First-principles data

PET-MAD-S 1.6 (machine-learned potential) predicts that Ca2Zn4Si3Ge (Amm2) (remark: doubtful: the cell and its end members may not have kept one structure) has an energy of mixing from CaZn2Si2 and CaZn2Ge2 in the I4/mmm structure of 2.261 meV/atom.